Calculated properties

N diffusion along the fcc Cu Σ3[1-10](111) STGB / DFT-r2SCAN (remark: this method missed its lab check) / migration barrier of the interstitial N (along [1-10]): 1.08 eV / migration barrier of the interstitial N (along [11-2]): 1.08 eV